Calculated properties

MACE-MPA-0 (machine-learned potential) predicts that BaCdBiH (P3m1) has an elastic constant C44 of 21.30 GPa, a Poisson's ratio (Hill average) of 0.279, a longitudinal speed of sound in a polycrystal of 2.801 km/s, a transverse speed of sound in a polycrystal of 1.552 km/s and an elastic Debye temperature of 170.2 K.

PET-OMat-S+D3(BJ) (machine-learned potential) predicts that ordered Cd0.75Zn0.25S0.25Te0.75 (R3m, #160) has an elastic constant C44 of 12.30 GPa, a Poisson's ratio (Hill average) of 0.352, a longitudinal speed of sound in a polycrystal of 3.409 km/s, a transverse speed of sound in a polycrystal of 1.629 km/s and an elastic Debye temperature of 174.5 K.